According to r2SCAN, Ni on an Al site at the Σ5 (310)[001] symmetric tilt grain boundary of θ-phase CuAl₂ (Al substitutional site, 1.8 Å off the boundary plane, 1 solute/0.91 nm²) (remark: not checked against measurements) has a segregation energy from a substitutional site in bulk CuAl2 (negative if bound) of -0.48 eV.

According to optB86b-vdW on r²SCAN geometries, Mg impurity in tantalum nitride (P6̄m2, hexagonal) (chemical potentials bounded by the elemental phases or spontaneous vacancy formation, competing compounds not considered) (remark: not checked against measurements) has an equilibrium activation energy of diffusion as an interstitial, from its most stable site (Ta-rich) of 10.44 eV and an equilibrium activation energy of diffusion as an interstitial, from its most stable site (N-rich) of 13.11 eV.

At the r2SCAN level, an O atom (bonded to 1 Ga and 3 Zn; 3.64 Å from the defect) at interstitial H (charge -1; as a hydroxyl; nearest metals Zn at 2.3 Å, In at 2.6 Å, Ga at 2.8 Å, In at 2.9 Å and Zn at 3.0 Å) in amorphous In-Ga-Zn oxide (In:Ga:Zn = 5:1:3) (remark: such values missed their lab check; a learned potential made the glass; it may ionize in a larger cell; metals trap two of the electrons, and in HSE06 such forms are almost never as stable as charge +1) shows a quadrupole coupling C_Q of ¹⁷O of -2.29 MHz and a field-gradient asymmetry η of 0.53.

According to HSE06 on r²SCAN geometries, an O atom (bonded to 3 In and 1 Ga at 1.90 to 2.26 Å) in amorphous 3:1:1 indium-gallium-zinc oxide (melt-quench model no. 6, without defects) (remark: such values missed their lab check; a learned potential made the glass) has a quadrupole coupling C_Q of ¹⁷O of -1.62 MHz.

At the harmonic transition-state theory on r²SCAN+rVV10//rev-vdW-DF2 level, the surface reaction Co(PF₃)₄_ads → Co(PF₃)₃_ads + PF₃_ads at the Co/Si-terminated (110) surface of CoSi₂ (remark: the same calculation in rev-vdW-DF2 missed its lab check on barriers) shows a log10 of the forward rate constant in s⁻¹ (200 °C) of 9.3, a log10 of the forward rate constant in s⁻¹ (300 °C) of 9.6, a log10 of the forward rate constant in s⁻¹ (400 °C) of 9.8 and a log10 of the backward rate constant in s⁻¹ (300 °C, per site at unit coverages) of -18.8.

At the HSE06 on r²SCAN geometries level, a Zn atom (bonded to 4 O; 2.99 Å from the defect) at an O vacancy (charge 0; the missing O was bonded to 2 Ga and 1 Zn; nearest metals Zn at 1.5 Å, Ga at 1.6 Å, Ga at 2.5 Å, Zn at 3.0 Å and Ga at 3.3 Å) in amorphous Ga-Zn mixed oxide with a molar Ga-to-Zn ratio of 1:1 (remark: such values missed their lab check; a learned potential made the glass) shows a quadrupole coupling C_Q of ⁶⁷Zn of 39.3 MHz.

At the r2SCAN level, an O vacancy decorated with NH near the interface of amorphous Al₂O₃ on amorphous InGaZnO₄ (1.5 Å into the a-InGaZnO₄ from interface 1) (remark: one site in one model; a nearby site is lower; a lower state of another sort isn't counted; a lower structure may be missing; the passivant doesn't stay bonded at the defect; includes a wider rearrangement of the stack; an unsure charge correction; not checked against measurements) shows a binding energy (positive if bound) relative to a free NH radical (Fermi level at the VBM of amorphous InGaZnO4) of 6.20 eV and a binding energy (positive if bound) relative to a free NH radical (Fermi level at mid-gap of amorphous InGaZnO4) of 3.29 eV.

At the r²SCAN on HSE06 geometries level, the V_O–Mg_Hf complex in HZO (Pc, monoclinic) (polar orthorhombic phase, Hf and Zr in alternate (001) planes, charge -1, spin 1/2, on the O site with 2 Hf and 1 Zr at a mean 2.11 Å, about C1 symmetry, nucleus: O with 1 Hf at 2.07 Å and 2 Zr at 2.07 to 2.17 Å, 4.21 Å from the atom with the most spin) shows a quadrupole coupling eQVzz/h of ¹⁷O of -1.31 MHz and a net spin on the atom (in its Voronoi cell) of 0.028 electrons.

At the binary-encounter-Bethe (BEB) theory on G0W0 levels//ωB97X-D3(BJ) level, gaseous Si(O)Me (name: methyloxosilicon) (remark: not checked against measurements) shows an electron-impact ionization rate coefficient (Maxwellian electrons, kT = 2 eV) of 2e-16 m³/s, an electron-impact ionization rate coefficient (Maxwellian electrons, kT = 3 eV) of 1.6e-15 m³/s, an electron-impact ionization rate coefficient (Maxwellian electrons, kT = 5 eV) of 1.1e-14 m³/s and an electron-impact ionization rate coefficient (Maxwellian electrons, kT = 10 eV) of 5.6e-14 m³/s.

At the ωB97M-V/SMD//B3LYP-D4 with 12 explicit outer waters level, [Sc(C₆H₅O₂)(H₂O)₆]²⁺(aq) (pentagonal bipyramidal, singlet, ligand bound by 1 phenolic O, protonated at phenolic O; ligand, in any protonation state: catecholate) shows a total intrinsic atomic orbital charge on the outer waters of 0.63 e.

At the HISS level, the V_Si–Ti_Si complex in 4H-silicon carbide (P6₃mc, hexagonal) (hk configuration on the Si sublattice, M = 2 μB (q = 0) and 3 μB (q = -1), metastable geometry in the 0 charge state) (remark: the same atoms are lower as another defect; may be a broken-symmetry spin state; the spin is unsure; the pair isn't bound at some charges; such values missed their lab check) shows a relaxation energy (charge 0, from the geometry of charge -1) of 0.33 eV, a Huang Rhys factor (charge 0, from the geometry of charge -1) of 4.7, an effective phonon energy (charge 0, along the 0/-1 configuration coordinate) of 61 meV, a relaxation energy (charge -1, from the geometry of charge 0) of 0.30 eV, a Huang Rhys factor (charge -1, from the geometry of charge 0) of 4.2 and an effective phonon energy (charge -1, along the 0/-1 configuration coordinate) of 59 meV.

At the r2SCAN level, an O atom (bonded to 3 Ga; 2.66 Å from the defect) at an O vacancy holding one H (charge -1; as H on metal; the missing O was bonded to 1 In and 2 Ga; nearest metals Ga at 1.6 Å, Ga at 2.0 Å, In at 2.2 Å, Ga at 3.3 Å and Ga at 3.3 Å) in amorphous In-Ga mixed oxide with a molar In-to-Ga ratio of 1:5 (remark: such values missed their lab check; a learned potential made the glass; metals trap two of the electrons, and in HSE06 such forms are almost never as stable as charge +1) shows a quadrupole coupling C_Q of ¹⁷O of 4.68 MHz and a field-gradient asymmetry η of 0.68.

At the r2SCAN level, grain-boundary Ga in fcc Al, S11 (113)[11̄0] symmetric tilt boundary (most stable interstitial site, solute coverage of 1 atom per 0.93 nm²) (remark: this method missed its lab check) shows a segregation energy from a substitutional site in bulk Al (negative if bound) of 1.35 eV.

According to harmonic transition-state theory on r²SCAN+rVV10//rev-vdW-DF2, the reaction HCOOH* → COOH* + H* on Ru(10-15) precovered with 8.9 O per nm² (1.35 nm² cell) (remark: the same calculation in rev-vdW-DF2 missed its lab check on clean surfaces' barriers; the layer rearranges into a higher form than its reference, and a lower one may exist; the search may have missed a lower arrangement of the layer) has a log10 of the forward rate constant in s⁻¹ (200 °C) of 1.9, a log10 of the forward rate constant in s⁻¹ (300 °C) of 3.8, a log10 of the forward rate constant in s⁻¹ (400 °C) of 5.0 and a log10 of the backward rate constant in s⁻¹ (300 °C, per site at unit coverages) of 5.8.

At the DD-PBE0 on HSE06 geometries level, the W_Hf–La_Hf complex in baddeleyite-type hafnia (charge -1, spin 1, about C1 symmetry, nucleus: W with 7 O at 1.97 to 2.21 Å, part of the defect and with the most spin) (remark: transition-metal guests' couplings missed their lab check; the orbital term is left out, and may be large; the isotropic part lacks core polarization) shows an axial ¹⁸³W hyperfine coupling b (A∥ = a + 2b) of -9.85 MHz.

At the HSE06 level, P on In's site near the interface of Al2O3 on In-terminated InP(001) (0.9 Å into the InP from interface 1, the upper cation-terminated (001) face of InP against Al2O3, at a site bonded to 2 O + 2 P) (remark: one site in one model; includes a wider rearrangement of the stack; this method missed its lab check) shows a transition level above valence band of InP (+2/0) of 1.07 eV, a transition level below conduction band of InP (+2/0) of 0.25 eV, a transition level above valence band of amorphous Al2O3 (+2/0) of 2.79 eV and a transition level below conduction band of amorphous Al2O3 (+2/0) of 2.64 eV.

According to HSE06-D3(BJ)//r²SCAN+rVV10 with a CCSD(T) cluster correction, the etch step (*Si)2(*SiH)Si• + CHF3(g) → (*Si)2(*SiH)SiF + CHF2(g) (the dangling bond taking F from CHF3) on H/Si(100)-(2×1) with H-Si-Si-H dimers (in-plane cell area of 1.18 nm²) (remark: not checked against measurements) has an adsorption energy before reaction (negative if bound) of -0.15 eV, a reaction energy (from the separated reactants to the separated products) of -0.31 eV, a reaction energy (from the separated reactants to the adsorbed products, before desorption) of -0.47 eV and a desorption energy of the gaseous product of 0.16 eV.

According to rev-vdW-DF2, a bilayer of ZrSSe (Se-Zr-S from the bottom) on GaSe sliding from AbbA BcA to AbbA CaB stacking (sites lettered from the bottom, anions in capitals, strained to a common lattice) (remark: not checked against measurements; sensitive to the choice of valence shells) has an interlayer binding energy (in AbbA BcA stacking) of 17.85 meV/Å², a sliding barrier (out of AbbA BcA stacking) of 21.58 meV per unit cell, a sliding barrier per area (out of AbbA BcA stacking) of 1.774 meV/Å², a sliding barrier (out of AbbA CaB stacking) of 7.68 meV per unit cell and a peak interlayer shear stress (out of AbbA BcA stacking) of 361 MPa.

At the transition-state theory with Eckart tunneling on r²SCAN-D4//ωB97X-D3(BJ) level, the gas-phase abstraction Ru(C2H5)Cp(CO)2 + O → Ru(C2H4)Cp(CO)2 + OH (remark: not checked against measurements) shows a log10 of the rate constant in cm³ molecule⁻¹ s⁻¹ (100 °C, high-pressure limit) of -9.3, a log10 of the rate constant in cm³ molecule⁻¹ s⁻¹ (200 °C, high-pressure limit) of -9.3, a log10 of the rate constant in cm³ molecule⁻¹ s⁻¹ (300 °C, high-pressure limit) of -9.5 and a log10 of the rate constant in cm³ molecule⁻¹ s⁻¹ (400 °C, high-pressure limit) of -9.7.

At the r²SCAN+rVV10 level, a bilayer of HfSSe (Se-Hf-S from the bottom) on HfS2 in AbC AbC stacking (sites lettered from the bottom, anions in capitals, strained to a common lattice) (remark: not checked against measurements) shows a valence band maximum relative to the vacuum above (at Γ) of -6.054 eV, a share of the valence band maximum on layer 1 from the bottom of 0.00 %, a share of the valence band maximum on layer 2 from the bottom of 100 %, a conduction band minimum relative to the vacuum above (at M) of -5.075 eV, a share of the conduction band minimum on layer 1 from the bottom of 74 % and a share of the conduction band minimum on layer 2 from the bottom of 26 %.

At the HISS level, O vacancy with added F near the amorphous HfO₂/amorphous SiO₂ interface (1.5 Å into the a-SiO₂ from interface 1) (remark: one site in one model; a metastable level in HSE06; the same calculation in HSE06 missed its lab check) shows a transition level above valence band of amorphous HfO2 (+1/0) of 5.50 eV and a transition level above valence band of amorphous HfO2 (0/-1) of 5.39 eV.

According to HSE06, nitrogen on the oxygen site near the interface of a-HfO₂ on a-InGaZn₄O₇ (mixed Ga/In/Zn coordination (1/1/2), 1.9 Å inside a-InGaZn₄O₇ from interface 2) (remark: one site in one model) has a net spin moment (charge state 0) of 1 μB, a length of the N atom's shortest bond, to Ga (charge state 0) of 1.895 Å, an intrinsic atomic orbital (IAO) charge of the N atom (charge state 0) of -0.82 e and a largest Hirshfeld spin of one atom, on N (charge state 0) of 0.80 μB.

At the r²SCAN-D4/SMD//B3LYP-D4 with no outer waters level, the aqueous conversion of [Ge(C2H4O2)(OH)(H2O)]⁺ (distorted trigonal pyramidal, singlet, ligand bound by 1 carboxyl O, protonated at carboxyl O) to [Ge(C2H4O2)(OH)(H2O)2]⁺ (seesaw, singlet, ligand bound by 1 carboxyl O, protonated at carboxyl O) (balanced by liquid water; ligand, in any protonation state: acetate) (remark: not checked against measurements) shows a standard Gibbs energy change at 25 °C of 12.0 kJ/mol.

According to r2SCAN, platinum dialuminide (Fm3̄m, cubic) (fluorite phase, (111)[1̄1̄2] shear deformation with the remaining strain components free to relax) (remark: past the first instability in r2SCAN) has a true shear stress (at 10.5% shear strain) of 2.65 GPa, a true shear stress (at 11.8% shear strain) of 2.75 GPa, a true shear stress (at 12.9% shear strain) of 2.71 GPa, a true shear stress (at 14% shear strain) of 2.58 GPa and a true shear stress (at 17.5% shear strain) of 1.54 GPa.

According to r2SCAN, the 13 O atoms (those within 4 Å of the defect) at an O vacancy (charge +2; the missing O was bonded to 1 In, 1 Ga and 2 Zn; nearest metals Zn at 2.2 Å, Ga at 2.3 Å, Zn at 2.4 Å, In at 2.6 Å and Zn at 3.4 Å) in amorphous 2:1:3 indium-gallium-zinc oxide (remark: not checked against measurements; a learned potential made the glass; without the cell's charged background, about 0.2 eV higher per unit of positive charge) has a mean initial-state O 1s binding-energy shift (relative to the same atoms without the defect) of 0.29 eV.

At the PW6B95-D3(BJ)//ωB97X-D3(BJ) level, the reactant complex of the gas-phase reaction MoO2(acac)2 + cyclo[NHSiH2NHSiH2] → MoO(cyclo[NSiH2NHSiH2])(acac)2(OH) (singlet; second reactant: a molecular model of a silazane ring of two Si; surface modeled: silicon nitride; acac: acetylacetonate) (remark: not checked against measurements; a structure keeps a stray imaginary mode) shows an enthalpy at 298 K relative to the separated reactants of -35.6 kJ/mol.

At the r²SCAN + a Boltzmann size-effect model level, LuCu₂ (Imma, orthorhombic) ((010) single crystal, transport along [100], fully diffuse surface scattering (p = 0)) (remark: not checked against measurements; its bulk resistivity comes from a calculation that missed its lab check) shows a thin-film resistivity at 295 K (5 nm thick) of 17.2 μΩ cm, a thin-film resistivity at 295 K (10 nm thick) of 15.0 μΩ cm and a thin-film resistivity at 295 K (20 nm thick) of 13.9 μΩ cm.

At the HSE06 level, an O vacancy with added F near the interface of HfO₂/SiO₂ on Si(001) (model 2) (0.0 Å beneath the top (001) surface of Si in contact with SiO₂, interface 1) (remark: one site in one model; this method missed its lab check) shows a transition level above valence band of Si (+1/-1) of 0.82 eV.

At the r²SCAN+rVV10 level, the band of the wag of CH2 bonded to two C (mixed with the twist of CH2 bonded to two C; 4 modes per cell) at the reacting site after the step O-H* + Ir(EtCp)(cod) → O-Ir(cod)* + EtCpH (cod = 1,5-cyclooctadiene) on α-cristobalite SiO2(101) with 4.9 single silanols per nm² (1.6 nm² cell) (remark: such values missed their lab check in r2SCAN+rVV10; the product may have lower forms) shows a harmonic wavenumber (intensity-weighted mean) of 1339 cm-1.

According to r2SCAN, vacancy-assisted platinum migration in Ti₂AlN (P6₃/mmc, hexagonal) (substituting for Al, as a complex with a vacant Al site) has a magnetic moment of Pt (at the transition state) of 0 μB, a relaxation volume (at the transition state) of 1.5 Å³, a shortest Pt-Al distance (at the transition state) of 2.79 Å and a shortest Pt-Ti distance (at the transition state) of 2.80 Å.

According to r²SCAN+rVV10, an F atom (bonded to W, and to Al of the surface; accepting an H bond from N) of intact adsorbed WF6 on AlN(101̄0) with one OH on each surface Al atom and one H on each surface N atom (adsorbed at a surface density of 1.08 × 10¹⁴ per cm²) (remark: the surface is metastable, as it has a lower form; partly dissociated, with a bond stretched by over 18%; at best metastable, as a reacted form is lower; a bond of the surface opens) has a bond length F-W of 2.19 Å, a bond length F-Al (to the surface) of 1.80 Å, a hydrogen-bond length from H to its acceptor (accepted from N) of 2.10 Å and a height above the adsorbate-free surface's top heavy atom of -0.1 Å.

At the ωB97M-V/SMD//B3LYP-D4 level, the aqueous cleavage of the Sn-O bond of SnF3-OSn(OH)3 (a cluster model of SnO2) by H3PO4 (3 further explicit waters, etchant at 1 mol/L, a path on which the metal first binds the new group) (remark: this method missed its lab check; rough, as its top isn't a saddle; the metal has fewer neighbors than in many solids, so may react far more easily than its film; the metal may hold too few waters; ωB97M-V's barriers on metals are below measured ones; forms with a further bridge, which can be much lower, were left out) shows a gas-phase electronic part of the Gibbs energy barrier at 25 °C of 49.2 kJ/mol, a continuum solvation part of the Gibbs energy barrier at 25 °C of 22.3 kJ/mol, a zero-point part of the Gibbs energy barrier at 25 °C of -1.7 kJ/mol, a thermal enthalpy part of the Gibbs energy barrier at 25 °C of -2.1 kJ/mol and an entropic (-TΔS) part of the Gibbs energy barrier at 25 °C of 4.6 kJ/mol.